Computed values

| crystal | symmetry | theory | remark | B0 [GPa] |
|---|---|---|---|---|
| Mg3ZnGe4O12 | C2 | PBEsol | - | 123 |
| ZnHfSb | P4/nmm | PET-OMat-S (machine-learned potential) | - | 78 |
| Zn3Cd2S3Te2 | Cm | PET-OMat-S (machine-learned potential) | - | 50 |
| TlRb2I3 | Immm | HISS+SOC | - | 12 |
| Sn2CdMgAs4 | I-4 | SevenNet-l3i5 (machine-learned potential) | - | 47 |
| MgLi2Br3Cl | Amm2 | PET-OMat-S (machine-learned potential) | - | 21 |
| GaAlZn4Sr2Ge2 | Amm2 | PBEsol | doubtful: it relaxed to a cell whose proportions differ from the given one's by over 8% | 63 |
| CdSbBr | P21/m | optB88-vdW | - | 21 |
| PdNi3W | Cm | PBEsol | - | 256 |
| Zn3Ca2STe4 | R3m | MACE-MPA-0 (machine-learned potential) | - | 38 |
| Zn2Cd2MgTe5 | R3m | PBEsol | - | 43 |
| SnCd2Mg | P4/mmm | PBEsol | - | 54 |
| AlAgAu2 | P4/mmm | HISS | - | 124 |
| W2Sr3O9 | R-3m | PET-MAD-S 1.6+D3(BJ) (machine-learned potential) | - | 128 |
| Al2CO | P-4m2 | r2SCAN | - | 165 |
| Al2TeSe | R3m | PBEsol+D3 | - | 32 |
| Hg2Cd2Se3Te | Pm | PBEsol | - | 48 |
| Ga2S5 | C2/m | rVV10 | - | 25 |
| WGe2 | I4/mmm | PET-OMAD-S (machine-learned potential) | - | 187 |
| MgCdVO4 | Cm | HSE12 | - | 135 |
| Mo2SiGe | Pmmm | HSE06 | - | 201 |
| SnHfSi2O8 | I-4m2 | PET-OMat-S (machine-learned potential) | - | 199 |
| CuZnCaGe2 | I-4m2 | PBEsol | - | 79 |
| Cu2SnBr6 | R-3 | PET-MAD-S 1.6+D3(BJ) (machine-learned potential) | - | 17 |
| MgY3C | Pm-3m | r2SCAN | - | 68 |
| Ag2PdY3 | P4/mmm | PET-OMat-S (machine-learned potential) | - | 69 |
| BiCdNa | F-43m | SOGGA | - | 33 |
| Ta2NaKO6 | Fm-3m | MACE-MPA-0 (machine-learned potential) | - | 181 |
| SnIn2Pd2 | P-3m1 | PBEsol | - | 106 |
| SbTlF6 | R-3 | PBEsol | - | 2 |
| Ag4TeSe5 | I4/m | r2SCAN | - | 69 |
| FeMn2Mo3W3Nb3 | Imm2 | SevenNet-0 (machine-learned potential) | - | 223 |